Q: What does r2SCAN meta-GGA give for an O$_{N}$ center (site 2 of 2) in Ga$_{6}$N$_{2}$PAs$_{3}$ (space group P1) (site fraction 1/4)?
A: The electronic DOS in a window of about ±0.4 eV centered on the Fermi energy is 0.108 states/eV per atom.

Q: What does vdW-DF-cx give for Zr$_{2}$Sc$_{16}$As$_{6}$P$_{9}$S$_{3}$ (space group P$\bar{1}$) (middle dopant–dopant configuration)?
A: The electronic DOS in a window of about ±0.4 eV centered on the Fermi energy is 0.263 states/eV per atom.

Task: estimate the r2SCAN meta-GGA result for a (11$\bar{2}$0) slab of Co$_{3}$Ni$_{2}$ (space group R$\bar{3}$m) (6.1 Å thick).
Answer: workfunction 4.45 eV

Task: estimate the r2SCAN meta-GGA result for Cu substituting for Mn in TiMoMn4 (space group F-43m) (1 in 16).
Answer: electronic DOS in a window of about ±0.4 eV centered on the Fermi energy 1.230 states/eV per atom